Calculated properties

AlH₃F* + TaF₄* → TaHF₄* + AlH₂F* on Al₃Ta(110) (Al termination) was studied in rev-vdW-DF2 (remark: the saddle is mainly another motion than the bond's breaking), where its Al-H distance in the transition state (breaking bond) equals 1.97 Å, its H-Ta distance in the transition state (forming bond) equals 3.31 Å, its magnitude of the transition state's imaginary frequency (rigid slab) equals 210 cm-1, its net Bader charge on the adsorbate in the transition state equals -2.81 e and its zero-point correction to the forward barrier equals -0.01 eV.

Within rev-vdW-DF2, AlH(CH₃)Cl_ads → Al(CH₃)Cl_ads + H_ads on aluminum-terminated RuAl(100) is found to have a Al-H distance in the transition state (breaking bond) of 3.64 Å, a magnitude of the transition state's imaginary frequency (rigid slab) of 266 cm-1, a net Bader charge on the adsorbate in the transition state of -0.46 e and a zero-point correction to the forward barrier of -0.09 eV.

Within rev-vdW-DF2, the reaction AlH(iPr-amd)* → Al(iPr-amd)* + H* on Co(0001) (iPr-amd: N,N'-diisopropylacetamidinate) is found to have a Al-H distance in the transition state (breaking bond) of 1.84 Å, a magnitude of the transition state's imaginary frequency (rigid slab) of 107 cm-1, a net Bader charge on the adsorbate in the transition state of 0.15 e and a zero-point correction to the forward barrier of -0.04 eV.

the reaction AlH(CH3CH(CH3)O)* → Al(CH3CH(CH3)O)* + H* on Al-terminated Al3Ti(110) was studied in rev-vdW-DF2, where its Al-H distance in the transition state (breaking bond) equals 2.57 Å, its magnitude of the transition state's imaginary frequency (rigid slab) equals 341 cm-1, its net Bader charge on the adsorbate in the transition state equals -0.86 e and its zero-point correction to the forward barrier equals -0.06 eV.

AlH(CH₃)* → Al(CH₃)* + H* on Al/Rh-terminated RhAl(110) was studied in rev-vdW-DF2, where its Al-H distance in the transition state (breaking bond) equals 2.54 Å, its magnitude of the transition state's imaginary frequency (rigid slab) equals 305 cm-1 and its net Bader charge on the adsorbate in the transition state equals 0.92 e.

AlH₂* → AlH* + H* on Al/Ni-terminated NiAl(110) was studied in rev-vdW-DF2, where its Al-H distance in the transition state (breaking bond) equals 2.51 Å, its magnitude of the transition state's imaginary frequency (rigid slab) equals 379 cm-1, its net Bader charge on the adsorbate in the transition state equals 0.46 e and its zero-point correction to the forward barrier equals -0.05 eV.

Within rev-vdW-DF2, the reaction AlH2(acac)* → AlH(acac)* + H* on Ni(111) (acac: acetylacetonate) is found to have a Al-H distance in the transition state (breaking bond) of 2.17 Å, a magnitude of the transition state's imaginary frequency (rigid slab) of 161 cm-1, a net Bader charge on the adsorbate in the transition state of 0.21 e and a zero-point correction to the forward barrier of -0.02 eV.

Within rev-vdW-DF2, AlH₃* → AlH₂* + H* on Al/Ir-terminated IrAl(110) is found to have a Al-H distance in the transition state (breaking bond) of 2.79 Å, a magnitude of the transition state's imaginary frequency (rigid slab) of 408 cm-1, a net Bader charge on the adsorbate in the transition state of 0.93 e and a zero-point correction to the forward barrier of -0.06 eV.

the reaction AlH3(N(CH3)3)* → AlH2(N(CH3)3)* + H* on Mo(110) precovered with 5.3 Br per nm² (periodic surface cell of 1.12 square nanometres) was studied in rev-vdW-DF2 (remark: the layer rearranges into a higher form than its reference, and a lower one may exist), where its Al-H distance in the transition state (breaking bond) equals 2.32 Å, its magnitude of the transition state's imaginary frequency (rigid slab) equals 369 cm-1, its net Bader charge on the adsorbate in the transition state equals 0.04 e and its zero-point correction to the forward barrier equals -0.05 eV.

Within rev-vdW-DF2, the elementary step AlH₂(N(CH₃)₃)* → AlH(N(CH₃)₃)* + H* over the Al/Sc-terminated Al₃Sc(111) slab is found to have a Al-H distance in the transition state (breaking bond) of 1.98 Å, a magnitude of the transition state's imaginary frequency (rigid slab) of 273 cm-1, a net Bader charge on the adsorbate in the transition state of -0.72 e and a zero-point correction to the forward barrier of -0.08 eV.

Within rev-vdW-DF2, the reaction AlH2(Me-amd)* → AlH(Me-amd)* + H* on Al/Co-terminated CoAl(110) (Me-amd: N,N'-dimethylacetamidinate) is found to have a Al-H distance in the transition state (breaking bond) of 2.28 Å, a magnitude of the transition state's imaginary frequency (rigid slab) of 407 cm-1 and a net Bader charge on the adsorbate in the transition state of 0.51 e.

the reaction AlH3(N(CH3)3)* → AlH2(N(CH3)3)* + H* on Al-terminated θ-CuAl2(001) precovered with 2.2 acac per nm² (1.83 nm² cell, acac: acetylacetonate) was studied in rev-vdW-DF2 (remark: the layer has a lower arrangement that the search missed; the barrier may be too high, as the path starts above the reactants' lowest state; the layer rearranges into a higher form than its reference, and a lower one may exist), where its Al-H distance in the transition state (breaking bond) equals 2.64 Å, its magnitude of the transition state's imaginary frequency (rigid slab) equals 176 cm-1 and its zero-point correction to the forward barrier equals -0.06 eV.

Within rev-vdW-DF2, the reaction AlH(N(CH3)3)* → Al(N(CH3)3)* + H* on Al-terminated γ-TiAl(110) is found to have a Al-H distance in the transition state (breaking bond) of 2.02 Å, a magnitude of the transition state's imaginary frequency (rigid slab) of 405 cm-1, a net Bader charge on the adsorbate in the transition state of -0.81 e and a zero-point correction to the forward barrier of -0.07 eV.

AlHF₂(ads) → AlF₂(ads) + H(ads) on the Ru(0001) surface was studied in rev-vdW-DF2, where its Al-H distance in the transition state (breaking bond) equals 2.33 Å, its magnitude of the transition state's imaginary frequency (rigid slab) equals 387 cm-1, its net Bader charge on the adsorbate in the transition state equals 0.25 e and its zero-point correction to the forward barrier equals -0.06 eV.